[DFT (PBEsol)] Cu₁₀Sn₃ intermetallic (P6₃/m, No. 176), manganese dopant on a copper site (site 1 of 4), 1 out of 20: density of states within about 0.4 eV of the Fermi energy = 0.288 states/eV per atom, near-EF spin polarization = -19.65 %, net spin magnetisation per cell = 3.839 μ_B, max. atomic spin moment ms = 3.532 μ_B
[DFT (LDA)] Sc4ZrO (P-1): density of states within about 0.4 eV of the Fermi energy = 1.181 states/eV per atom
[DFT (PBEsol)] Ti2RhSi2 (P4/mbm), neutral Rh vacancy, 30-atom cell: density of states within about 0.4 eV of the Fermi energy = 0.629 states/eV per atom
[DFT (PBEsol)] B2 ruthenium aluminide, beryllium dopant on an aluminum site, with 6.25% beryllium: density of states within about 0.4 eV of the Fermi energy = 0.767 states/eV per atom
[r2SCAN+rVV10] hafnium tantalum germanide HfTaGe (I4/mmm, No. 139), silicon dopant on a germanium site, 1 out of 10: density of states within about 0.4 eV of the Fermi energy = 0.413 states/eV per atom
[DFT (PBEsol)] Co₂Sb₂TeS (P2₁, No. 4) (remark: doubtful: the average over energy may be far from the value at the Fermi level itself, and can even change the other way): density of states within about 0.4 eV of the Fermi energy = 0.362 states/eV per atom
[HSE12] Y₃PdNiCuAl₃ (P3, No. 143), neutral nickel on the aluminum site, supercell of 27 atoms: density of states within about 0.4 eV of the Fermi energy = 0.497 states/eV per atom
[SCAN+rVV10] barium gold gallium germanide Ba₂AuGa₃Ge₄ (P4̄m2, No. 115), neutral gold on the gallium site (5-fold site), supercell of 40 atoms: density of states within about 0.4 eV of the Fermi energy = 0.320 states/eV per atom
[DFT (r2SCAN)] Nb₄₈Te₁₅Br (Pm3̄, No. 200): density of states within about 0.4 eV of the Fermi energy = 0.520 states/eV per atom
[optB88-vdW] Sc₄IrCu₂Al intermetallic (R3̄m, No. 166), zirconium dopant on a scandium site (next to 3 Al, 4 Cu, 1 Ir and 6 Sc), 1 out of 16: density of states within about 0.4 eV of the Fermi energy = 0.643 states/eV per atom
[DFT (PBEsol)] L12 VRh₃, bismuth dopant on a rhodium site, 1 out of 24 (remark: doubtful: the average over energy may be far from the value at the Fermi level itself, and can even change the other way): density of states within about 0.4 eV of the Fermi energy = 0.834 states/eV per atom
[DFT (r2SCAN)] IrCoZn6 (Pmm2), neutral Zn vacancy (site 2 of 4), 32-atom cell: density of states within about 0.4 eV of the Fermi energy = 0.408 states/eV per atom
[DFT (LDA)] A15 Ti₃Ir (Pm3̄n, No. 223): density of states within about 0.4 eV of the Fermi energy = 1.372 states/eV per atom
[vdW-DF2] TiCo₂Al₅ intermetallic (I4/mmm, No. 139), neutral carbon interstitial defect, supercell of 32 atoms: density of states within about 0.4 eV of the Fermi energy = 0.437 states/eV per atom
[DFT (PBEsol)] Ti₃Ir₂CuGaAl₂ (Amm2, No. 38), neutral gallium on the iridium site, supercell of 27 atoms: density of states within about 0.4 eV of the Fermi energy = 0.569 states/eV per atom
[DFT (r2SCAN)] silver copper oxide AgCu₂O₄ (C2/c, No. 15): density of states within about 0.4 eV of the Fermi energy = 0.371 states/eV per atom
[DFT (PBEsol)] calcium bismuth oxide Ca₂BiO₄ (I4₁/amd, No. 141): density of states within about 0.4 eV of the Fermi energy = 0.346 states/eV per atom
[mBEEF] PtPdIn intermetallic (C2/m, No. 12), neutral vacant platinum site (next to 4 In, 6 Pd and 2 Pt), supercell of 36 atoms: density of states within about 0.4 eV of the Fermi energy = 0.348 states/eV per atom
[hybrid DFT (HSE06)] Ni3Sn-type Ni₃In, molybdenum dopant on a nickel site, 1 out of 18: density of states within about 0.4 eV of the Fermi energy = 0.287 states/eV per atom, near-EF spin polarization = -3.22 %, net spin magnetisation per cell = 13.57 μ_B, max. atomic spin moment ms = 1.095 μ_B
[r2SCAN+rVV10] VNi₇ intermetallic (Amm2, No. 38): density of states within about 0.4 eV of the Fermi energy = 1.523 states/eV per atom
[DFT (r2SCAN)] Sc₅SiTe₄ (I4/m, No. 87): density of states within about 0.4 eV of the Fermi energy = 0.520 states/eV per atom
[r2SCAN+SOC] Mo₄Cr₃ intermetallic (Cmmm, No. 65), lead dopant on a molybdenum site (14-fold site), 1 out of 16: density of states within about 0.4 eV of the Fermi energy = 0.865 states/eV per atom
[AM05] GeNb₂SiSb₂ (P4̄m2, No. 115): density of states within about 0.4 eV of the Fermi energy = 0.246 states/eV per atom
[r2SCAN+SOC] CaCu₈Zn₄ intermetallic (C2/m, No. 12), indium dopant on a zinc site, 1 out of 8: density of states within about 0.4 eV of the Fermi energy = 0.338 states/eV per atom
[r2SCAN+rVV10] HfMn intermetallic (Fd3̄m, No. 227), tantalum dopant on a hafnium site, 1 out of 12 (remark: doubtful: the run may have ended in a false, metastable or unconverged electronic or spin state): density of states within about 0.4 eV of the Fermi energy = 0.972 states/eV per atom, near-EF spin polarization = -37.57 %, net spin magnetisation per cell = 25.73 μ_B, max. atomic spin moment ms = 3.244 μ_B
[vdW-DF-cx] In₄Sn₅ intermetallic (I4/mmm, No. 139) (remark: doubtful): density of states within about 0.4 eV of the Fermi energy = 0.450 states/eV per atom
[DFT (LDA)] InSbSe₄ (P2/m, No. 10): density of states within about 0.4 eV of the Fermi energy = 0.491 states/eV per atom
[DFT (PBEsol)] GeTe₃ (P4/mmm, No. 123): density of states within about 0.4 eV of the Fermi energy = 0.414 states/eV per atom
[hybrid DFT (HSE06)] RuNiCu intermetallic (P3m1, No. 156), silver dopant on a ruthenium site, 1 out of 9: density of states within about 0.4 eV of the Fermi energy = 0.668 states/eV per atom
[r2SCAN+D3(BJ)] vanadium sulfide V₅S₄ (I4/m, No. 87), ruthenium dopant on a vanadium site (7-fold site), with 10% ruthenium: density of states within about 0.4 eV of the Fermi energy = 0.596 states/eV per atom
[r2SCAN+SOC] titanium telluride Ti₃Te (P1, No. 1), chlorine dopant on a tellurium site, 1 out of 8: density of states within about 0.4 eV of the Fermi energy = 0.797 states/eV per atom
[r2SCAN+rVV10] Zr2ScIr6Co3 (C2/m): density of states within about 0.4 eV of the Fermi energy = 0.794 states/eV per atom, near-EF spin polarization = -14.24 %, max. atomic spin moment ms = 2.048 μ_B